Simulation summary

cubic TlRaO₃ in Pm-3m / PBEsol, Reuss's bound at 300 K / bulk modulus in the Reuss approximation at 300 K calculated with the PBEsol functional 87.0 GPa
monoclinic Ni₂RhIr₂ in C2/m / PBEsol, Reuss's bound at 300 K / bulk modulus in the Reuss approximation at 300 K calculated with the PBEsol functional 293.3 GPa